r2SCAN gives the 11 O atoms (those within 4 Å of the defect) at interstitial H (charge -1; as H on metal; nearest metals Ga at 1.6 Å, In at 2.3 Å, Zn at 2.7 Å, Ga at 3.0 Å and Ga at 3.0 Å) in amorphous InGaZnO4 of low density (4.75 g/cm³) (remark: not checked against measurements; a learned potential made the glass; usually not the lowest form at this charge; includes a lasting rearrangement of the glass; without the cell's charged background, about 0.2 eV higher per unit of positive charge) an average initial-state O 1s BE shift vs. the same atoms in the defect-free cell of -0.24 eV.